Calculated properties

Formula	Case	Method	Remark	IR intensity per cell with the field normal to the surface [km/mol]
hydroxylated (101) face of α-cristobalite SiO2 with 4.9 OH nm⁻² present as single silanols	band of the antisymmetric C-H stretch of CH3 bonded to Si (6 modes per cell) at the reacting site before the step O-SiMe3* + HfCl4 → O-HfCl3* + SiMe3Cl (earlier: SiMe3(NMe2) binds at O-H and loses NMe2 as HNMe2), 1.6 nm² surface cell	GGA-PBEsol	not checked against measurements	7.8